{"formula": "SrCu2P4", "sg": "I4/mmm", "xc": "DFT (PBEsol)", "average volume per atom [Å3/atom]": 18.1}